Calculated properties

Task: estimate the one-shot HSE06 on r²SCAN+rVV10 orbitals and geometries result for a free-standing (211) slab of antipolar orthorhombic (Pbca) Hf0.5Zr0.5O2 with 5 cation layers (orientation given in the axes of a 10.0 × 5.2 × 5.1 Å cell, Hf planes alternating with Zr planes, 3 HF per surface, in-plane cell area 90 Å²) (remark: not checked against measurements).
Answer: surface energy (mean of both faces, relative to the crystal and free HF at 0 K) 0.21 J m⁻², formation energy relative to monoclinic P21/c bulk and gas-phase HF at 0 K 115.1 meV per cation, E(parent bulk) − E(monoclinic P21/c bulk) 54.8 meV per cation and energy of adsorption on the initially bare film, per HF (negative when energetically favoured) -1.836 eV

Q: What does rev-vdW-DF2 give for an ordered monolayer of the phosphonic acid C8H19O3P (R-PO(OH)2 → RPO3H* + H*, R = octyl, H* on a surface anion) on bare tetragonal SrTiO3(001), TiO2-ended (4.95 × 10¹⁴ molecules/cm², 3 per cell) (remark: a proton has passed between the heads, so the equation gives their average form)?
A: The no. of gauche bonds in tails is 0 per cell, the average number of bonds between adsorbate and surface, Nb is 1.33 per molecule and the mean molecule–substrate oxygen–titanium bond distance is 1.99 Å.

Q: What does PBE0-D3(BJ) give for the gas-phase reaction Al(iPr-amd)I2 → Al(CH3)I2 + CH3CH(CH3)NCNCH(CH3)CH3 (iPr-amd: N,N'-diisopropylacetamidinate) (remark: the same calculation in ωB97M-V missed its lab check on main-group barriers; the saddle lies below the separated products; a bond opens before this saddle, over an unknown barrier)?
A: The activation entropy of an individual reaction step at 298 K and 1 bar is 12 J/(mol K).

Task: estimate the r²SCAN+rVV10 result for the band of the Hf-Cl stretch of Cl bonded to Hf (2 modes per cell) at the reacting site after the step O-HfCl3* + H2Se → O-HfCl2(SeH)* + HCl (earlier: HfCl4 binds at O-H and loses Cl as HCl) on SiO2(101) (α-cristobalite, 4.9 single silanols/nm²) (lateral cell size 1.6 nm²) (remark: such values missed their lab check in r2SCAN+rVV10; the product may have lower forms; less sure, as it couples to atoms that were held).
Answer: ν̃_harm of the band's lowest-wavenumber component 348 1/cm, max. harmonic freq. in the band 376 1/cm, harmonic frequency ω seen with the IR field perpendicular to the surface plane 374 1/cm and ν̃_harm for in-plane polarised light 356 1/cm

Q: What does LAK on r²SCAN geometries give for an In atom (bonded to 5 O; 3.13 Å from the defect) at an O vacancy holding one H (charge -1; as H on metal; the missing O was bonded to 1 In and 3 Zn; nearest metals Zn at 1.9 Å, Zn at 2.0 Å, Zn at 2.1 Å, In at 2.2 Å and Zn at 3.1 Å) in a-In-Zn-O (cation ratio In:Zn = 1:3) (remark: such values missed their lab check, which had only other elements; a learned potential made the glass; it may ionize in a larger cell; metals trap two of the electrons, and in HSE06 such forms are almost never as stable as charge +1)?
A: The QCC C_Q for In-115 is 246 MHz.

Q: What does HSE06 give for a Si dangling bond with two Si back bonds and one O back bond near the Si(001)/SiO2 interface after Cl addition (1.3 Å from interface 1 on the Si side) (remark: one site in one model; shallow levels aren't counted; a lower structure may be missing)?
A: The charge state stable for all Fermi levels in the Si band gap is 0.00 e.

Q: What does HSE06 give for Al on B's site next to N on B's site in h-BN [P63/mmc] (at the measured lattice, charge -1, spin 1/2, about C1 symmetry, nucleus: N with 3 B at 1.44 to 1.50 Å, 1.5 Å from the atom with the most spin) (remark: this charge is never the stable one; a lower, rearranged state exists)?
A: The isotropic ¹⁴N hfcc is 25.4 MHz, the ¹⁴N dipolar HFCC A_dip (A∥ = A_iso + 2A_dip) is 4.05 MHz, the ¹⁴N NQCC is 0.78 MHz, the asymmetry parameter of the electric-field-gradient (EFG) tensor is 0.76, the Voronoi spin population of the atom is 0.083 electrons and the s-orbital spin population in the atom's PAW sphere is 0.008 electrons.

Task: estimate the DD-r²SCAN result for a defect pair of N replacing O and N replacing O in monoclinic HfO2 (4-fold Hf-coordinated O site (mean distance 2.20 Å) and 4-fold Hf-coordinated O site (mean distance 2.20 Å), total magnetic moment 1 μB for q = -1 and 0 μB for q = -2, metastable configuration for q = -2) (remark: one charge is never the lowest (negative U); the pair isn't bound at some charges; the host also self-traps holes; such values missed their lab check).
Answer: vertical emission energy for radiative hole capture at charge state -2 1.42 eV and vertical absorption energy for exciting a valence band electron to the defect at charge -1 3.67 eV

Task: estimate the r²SCAN result for B diffusion along the Σ5(310)[001] symmetric tilt GB in bcc Mo (remark: this method missed its lab check).
Answer: E(substitutional B) − E(most stable B state there) 2.11 eV and energy of the B interstitial relative to the lowest-energy B configuration there 0.00 eV

Q: What does r²SCAN give for In replacing Hf in cubic HfN [Fm-3m, no. 225] (remark: not checked against measurements)?
A: The solution energy of In relative to bulk In and bulk Hf is 5.08 eV.

Task: estimate the r²SCAN+rVV10 result for the NbOI2-type NbOClBr monolayer with Cl-bridged metal dimers (Cl and Br alternating on the bridges) (paraelectric phase, on the ferroelectric lattice) (remark: not checked against measurements).
Answer: total energy with respect to the polar structure 32.51 meV per 8-atom cell

Task: estimate the r²SCAN result for an In atom (bonded to 7 O; to 6 O without the defect; 2.68 Å from the defect) at interstitial H (charge +1; as a hydroxyl; nearest metals Zn at 2.5 Å, In at 2.7 Å, Zn at 2.7 Å, In at 2.8 Å and Ga at 3.1 Å) in amorphous In-Ga-Zn oxide (In:Ga:Zn = 2:3:1) (remark: such values missed their lab check, which had only other elements; a learned potential made the glass; includes a lasting rearrangement of the glass).
Answer: QCC C_Q for In-115 59 MHz and EFG tensor asymmetry 0.18

Q: What does GGA-PBEsol give for m-phase ZrO2 (P21/c) containing zinc at 6.25% and tungsten at 6.25% of all cations (fully relaxed Zr28Zn2W2O64 supercell, one special quasi-random structure) (remark: not checked against measurements)?
A: The ΔE vs. Pca2_1 is -46.2 meV per formula unit.

Task: estimate the RPBE//rev-vdW-DF2 result for IrCp(CO) adsorbed on Ir(100) (remark: the same calculation in rev-vdW-DF2 missed its lab check; an adsorbate's ring lies on the surface, and has nearly left its metal).
Answer: E_f (vs. Ir(s), CH4(g), H2O(g), H2(g)) 6.85 eV

Q: What does RPBE on rescaled r²SCAN geometries give for cleavage through a sheet of Bi on Cu sites in the (111) plane of Cu [Fm-3m] (9.04 Bi per nm² or 1 per 2 primitive cells of the plane, neutral cell, cut between atomic planes 2.06 Å apart) (remark: the same calculation in r2SCAN missed its lab check; the guests by themselves already part the crystal)?
A: The change in relaxed work of separation per Bi atom (bulk-to-surface segregation energy, negative if embrittling) is -1.20 eV and the relative change in relaxed cleavage energy compared with the pristine crystal is -73.9 %.

Q: What does HSE06 on r²SCAN geometries give for an O atom (bonded to 2 In and 2 Ga; 2.31 Å from the defect) at interstitial H (charge +1; as a hydroxyl; nearest metals Ga at 2.5 Å, In at 2.6 Å, Ga at 2.6 Å, In at 2.6 Å and Ga at 2.7 Å) in amorphous In-Ga oxide (In:Ga = 1:5) (remark: such values missed their lab check; a learned potential made the glass)?
A: The oxygen-17 quadrupolar coupling C_Q is 2.73 MHz.

Task: estimate the harmonic transition-state theory on RPBE//rev-vdW-DF2 result for the reaction Ti(N(CH3)2)2(HCl)N* → Ti(N(CH3)2)2N* + HCl* on N/Ti-terminated TiN(100) (remark: only an estimate, as no saddle converged; a reactant or product has no intact minimum).
Answer: log10 of the forward rate coefficient in s⁻¹ at 200 °C 5.7, log10 of the forward rate coefficient in s⁻¹ at 300 °C 6.7 and log10 of the forward rate coefficient in s⁻¹ at 400 °C 7.4

Task: estimate the ωB97M-V/SMD//B3LYP-D4 with 12 explicit outer waters and a learned potential's vibrations result for the aqueous conversion of [Hf(C2H3O2)2(OH)3(H2O)]⁻ (pentagonal bipyramidal, singlet, ligand bound by 3 carboxyl O) to [Hf(C2H3O2)2(OH)3(H2O)]⁻ (octahedral, singlet, ligand bound by 2 carboxyl O) (ligand, in any protonation state: acetate) (remark: not checked against measurements; unsure by about 10 kJ/mol).
Answer: change in standard Gibbs free energy at 25 °C 3.0 kJ mol⁻¹

Q: What does r²SCAN+rVV10 + spin-orbit coupling give for Si substitutional at the Se site of freestanding single-layer GaSe (remark: such values missed their lab check)?
A: The trap level Et − Ev (0/-1) is 1.60 eV, the trap depth Ec − Et (0/-1) is 0.97 eV, the ε(0/-1) vs. vacuum is -4.46 eV, the trap level Et − Ev (-1/-2) is 2.66 eV, the trap depth Ec − Et (-1/-2) is -0.09 eV and the ε(-1/-2) vs. vacuum is -3.40 eV.

Task: estimate the r²SCAN+rVV10 on r²SCAN geometries result for the recoil ejection of WCl from the surface of clean W(110) surface after addition of 10.6 Cl/nm² (T = 0 K, supercell area 0.85 nm², outward normal recoil of the whole WCl species, with its W atom 2.38 Å deeper than the topmost atom and 10 W–W bonds to the surface) (remark: the same calculation in r2SCAN missed its lab check on differences between elements' cohesive energies).
Answer: ΔE for removal of neutral WCl to infinity (all atoms frozen) 9.06 eV

Task: estimate the r²SCAN with a full core hole result for the mean spectrum of 64 random O atoms in a-InGaZnO4 at a low density of 4.75 g/cm³ (non-defective, convolved with a 1 eV broadening function, energies calibrated using the peak observed for ZnO) (remark: such values missed their lab check; a learned potential made the glass).
Answer: O K-edge XANES onset energy at σ = 0.25 Mb 531.75 eV, centroid energy of the O K-edge absorption spectrum between 528 and 548 eV 538.53 eV and O K-edge XAS peak position (only peak) 534.8 eV

Q: What does r²SCAN give for a Ga atom (bonded to 4 O; 3.53 Å from the defect) at an O vacancy holding one H (charge +1; as H on metal; the missing O was bonded to 1 Ga and 3 Zn; nearest metals Zn at 1.8 Å, Zn at 2.0 Å, Zn at 2.3 Å, Ga at 2.9 Å and Zn at 3.4 Å) in amorphous multicomponent oxide with In, Ga and Zn cations in a mole ratio of 2:1:3 (remark: such values missed their lab check; a learned potential made the glass)?
A: The C_Q (e²qQ/h) of ⁷¹Ga is 5.4 MHz and the EFG tensor asymmetry is 0.48.

Q: What does r²SCAN give for an O vacancy near the interface of orthorhombic Hf0.5Zr0.5O2(100) on amorphous Al2O3 (at a depth of 0.7 Å in amorphous Al2O3 from interface 1, with 2 Al and 1 Hf nearest neighbors) (remark: one site in one model; a lower structure may be missing; the same calculation in HSE06 missed its lab check)?
A: The effective electron correlation energy, U_eff, of the defect in charge state +1 is 0.44 eV.

Q: What does ωB97M-V/C-PCM//B3LYP-D4 give for HF/HCl-induced Si–O scission in Si(OSiH3)(OH)2-OH (a cluster mimicking SiO2) in aqueous medium (+3 explicit H2O, [etchant] = 1 mol/L, preassociated, alternative path 2 (not the lowest), associative) (remark: this method missed its lab check)?
A: The Gibbs energy of activation at 25 °C taken as the largest increase from the reactants or any preceding minimum is 64.8 kJ mol⁻¹.